- KZrTe₂ (space group R3m, #160): r2SCAN+rVV10 net magnetic moment μ 0.04 μB/atom
- CuMn2GeS4 (space group I-42m): DFT (r2SCAN) net magnetic moment μ 1.13 μB/atom
- Ba₂CoRuO₆ (space group C2/m, #12): r2SCAN+U net magnetic moment μ 0.00 μB/atom
- La₂NiPtO₆ (space group P2₁/c, #14): r2SCAN+U net magnetic moment μ 0.00 μB/atom
- Sr₃LuCrO₆ (space group R3̄c, #167): r2SCAN+U net magnetic moment μ 0.00 μB/atom
- Ti₃Ni₄Ga (space group P4/mmm, #123): DFT (r2SCAN) net magnetic moment μ 0.00 μB/atom
- Sr₂GdCu₂GaO₇ (space group Ima2, #46): DFT (r2SCAN) net magnetic moment μ 0.00 μB/atom
- Fe₉Ti₃O₁₆ (space group Pnnm, #58): r2SCAN+U net magnetic moment μ 0.07 μB/atom
- La₁₂Fe₆In (space group Im3̄, #204): DFT (r2SCAN) net magnetic moment μ 0.00 μB/atom
- YbAgS₂ (space group I4₁/amd, #141): DFT (r2SCAN) net magnetic moment μ 0.17 μB/atom
- BaNi₂In₈O₁₅ (space group Cmc2₁, #36): r2SCAN+U net magnetic moment μ 0.00 μB/atom
- Cu₅NiCl₁₂ (space group C2/m, #12): r2SCAN+U+rVV10 net magnetic moment μ 0.00 μB/atom
- Ti₅Mn₄Rh (space group P4/mmm, #123): DFT (r2SCAN) net magnetic moment μ 0.00 μB/atom
- LaYSi (space group I4/mmm, #139): DFT (r2SCAN) net magnetic moment μ 0.31 μB/atom
- K₂UMoO₆ (space group I4/mmm, #139): r2SCAN+U net magnetic moment μ 0.00 μB/atom
- Ni₁₂RhGa₃ (space group P4/mmm, #123): DFT (r2SCAN) net magnetic moment μ 0.40 μB/atom
- Sc₃NpS₆ (space group P2₁/m, #11): DFT (r2SCAN) net magnetic moment μ 0.40 μB/atom
- CuCrSe₄ (space group P2₁/c, #14): DFT (r2SCAN) net magnetic moment μ 0.00 μB/atom
- CuC₁₀N₂H₈Cl₄ (space group P1̄, #2): r2SCAN+rVV10 net magnetic moment μ 0.00 μB/atom
- Co4Pt5 (space group I4/mmm): DFT (r2SCAN) net magnetic moment μ 1.12 μB/atom
- NiP₃O₉ (space group Pbcm, #57): r2SCAN+U net magnetic moment μ 0.00 μB/atom
- TiNiIrZn (space group F-43m): DFT (r2SCAN) net magnetic moment μ 0.09 μB/atom
- PaV(PO4)2 (space group P-3m1): r2SCAN+U net magnetic moment μ 0.00 μB/atom
- C₁₉H₁₃CoNO₅ (space group C2/c, #15): r2SCAN+rVV10 net magnetic moment μ 0.00 μB/atom